With HISS, we obtain for the (001) surface of cobalt nickel silicide (CoNiSi) (Pnma) (10.5 Å thin film) (remark: doubtful: it includes the strain energy of another functional's geometry) a surface energy of 2.36 J/m².
With r2SCAN+SOC, we obtain for rock salt ruthenium monohydride (remark: doubtful: it includes the strain energy of another functional's geometry) an energy of formation of 0.15 eV per atom.